Simulation summary

BiY₆As₂Te₃ [#12] was studied in r2SCAN+rVV10, where its DOS-weighted average of E − E_F over occupied Te 5p states equals -4.16 eV.
yttrium actinium tungsten nitride (YAcW₂N₆) [#15] was studied in r2SCAN, where its energy above the convex hull equals 0.0 meV/atom, its energy of cohesion equals 6.47 eV/atom, its ρ_calc equals 8.03 g/cm³ and its DFT+SOC formation energy equals -1.229 eV/atom.
Within r2SCAN, BaCu5As3 [Cmcm] is found to have an average interband ε₂ between 800 and 2500 nm of 20.
sodium barium zirconium fluoride (NaBaZrF₇) [#62] was studied in r2SCAN, where its ΔH_f equals -4.0 eV/atom.
Within r2SCAN, intermetallic Zr₃Mn₂In₃ [#189] is found to have a main component V_zz of the EFG tensor at Zr of 6.86 ×10²¹ V/m², an EFG asymmetry parameter η at the Zr site of 0.33, a Zr NQCC (absolute value) of 29.2 MHz, a highest nuclear quadrupole resonance frequency of zirconium of 8.58 MHz, a main component V_zz of the EFG tensor at Mn of 1.29 ×10²¹ V/m² and an EFG asymmetry parameter η at the Mn site of 0.00.
Within r2SCAN+U, calcium manganese plutonium oxide (Ca₂MnPuO₆) [#148] is found to have a calculated band gap of 1.4 eV.
thallium cerium titanium sulfide (Tl₂Ce₂TiS₆) [#12] was studied in r2SCAN+rVV10, where its electron effective mass along c equals 1.9 m_e, its electron effective mass along b equals 4.2 m_e and its electron effective mass m* parallel to the reciprocal axis a* equals 7.2 m_e.
Within r2SCAN, strontium iron cobalt germanide (SrFeCoGe₂) [#119] is found to have an avg. Bader charge (Sr) of 1.38 e, an avg. Bader charge (Fe) of 0.17 e, an avg. Bader charge (Co) of -0.12 e and an avg. Bader charge (Ge) of -0.71 e.
K2TiBr4F2 [C2/m] was studied in HSE06, where its calculated smallest direct gap equals 2.52 eV and its calculated electronic band gap E_g with SOC included equals 2.45 eV.
Ba₄OSe₂S [#74] was studied in r2SCAN+rVV10, where its energy above the convex hull equals 115 meV/atom, its energy of cohesion equals 4.93 eV/atom and its ρ_calc equals 5.03 g/cm³.
Within r2SCAN+rVV10, rubidium lanthanum zirconium telluride (Rb₃La₃ZrTe₈) [#166] is found to have a Te 5s orbital occupancy per atom of 1.8, a centroid of the occupied Te 5s PDOS (E_VBM = 0) of -9.83 eV, a Te 5p orbital occupancy per atom of 4.7 and a centroid of the occupied Te 5p PDOS (E_VBM = 0) of -1.46 eV.
Within r2SCAN, La3Ir4Sn4 [I-43m] is found to have a La 5d orbital occupancy per atom of 2.2, a DOS-weighted average of E − E_F over occupied La 5d states of -2.72 eV, a La 4f orbital occupancy per atom of 0.2, a DOS-weighted average of E − E_F over occupied La 4f states of -2.12 eV, an Ir 5d orbital occupancy per atom of 8.1 and a DOS-weighted average of E − E_F over occupied Ir 5d states of -3.40 eV.
strontium magnesium indium germanide (SrMgInGe₂) [#119] was studied in r2SCAN, where its ΔH_f equals -0.4 eV/atom.
Within r2SCAN, intermetallic ScIr₂Zn [#123] is found to have an average QTAIM atomic volume of Sc of 9.1 Å3, an average QTAIM atomic volume of Ir of 20.4 Å3 and an average QTAIM atomic volume of Zn of 10.2 Å3.
Within r2SCAN, intermetallic Ti₂CrIn [#123] is found to have a main component V_zz of the EFG tensor at Ti of 0.83 ×10²¹ V/m², an EFG asymmetry parameter η at the Ti site of 0.00, a Ti NQCC (absolute value) of 4.95 MHz, a highest nuclear quadrupole resonance frequency of titanium of 1.06 MHz, a main component V_zz of the EFG tensor at Cr of 4.92 ×10²¹ V/m² and an EFG asymmetry parameter η at the Cr site of 0.00.
Within r2SCAN, TiIrAl [P63/mmc] is found to have an absolute local spin moment on Ti including SOC of 0.37 Bohr magnetons and a total spin mag. moment incl. SO coupling of 0.44 μB per formula unit.
Within r2SCAN, intermetallic Mg₂Ni₃Ga [#194] is found to have a width of the hyperbolic frequency range of 0.00 eV and an average interband ε₂ between 800 and 2500 nm of 42.
strontium cadmium bismuth arsenide (Sr₂CdBiAs) [#36] was studied in r2SCAN+rVV10, where its average QTAIM atomic volume of Sr equals 20.9 Å3, its average QTAIM atomic volume of Cd equals 24.8 Å3, its average QTAIM atomic volume of Bi equals 51.0 Å3 and its average QTAIM atomic volume of As equals 38.2 Å3.
Within HSE06, Ag(O2)2F [C2/m] is found to have a maximum magnitude of the atomic-sphere moment μ(O) of 0.55 Bohr magnetons.
Within r2SCAN+rVV10, As₃Se₂ [#166] is found to have a (ρλ)_max (worst transport axis) of 29.7 ×10⁻¹⁶ Ω m².
Mo₅SiB₂ [#140] was studied in r2SCAN, where its 450 nm reflectance equals 47 %, its 550 nm reflectance equals 53 %, its 633 nm reflectance equals 63 % and its 650 nm reflectance equals 65 %.
B1 PrAs was studied in r2SCAN+rVV10, where its average QTAIM atomic volume of Pr equals 21.3 Å3 and its average QTAIM atomic volume of As equals 34.5 Å3.
Within r2SCAN+U, magnesium nickel oxide (Mg₂Ni₃O₈) [#12] is found to have a second-order elastic constant C44 of 107 GPa, a second-order elastic constant C55 of 55.8 GPa, a second-order elastic constant C66 of 39.4 GPa, a second-order elastic constant C15 of 18.5 GPa, a second-order elastic constant C25 of -12.0 GPa and a second-order elastic constant C35 of -59.2 GPa.
C14H12ClNO2 [P-1] was studied in r2SCAN + spin-orbit coupling, where its valence-band spin-splitting energy equals 0.00 meV, its coefficient α of the SOC-induced valence-band spin splitting equals 0.00 eV Å, its conduction-band spin splitting Δ_c equals 0.00 meV and its k-linear conduction-band spin-splitting coefficient equals 0.00 eV Å.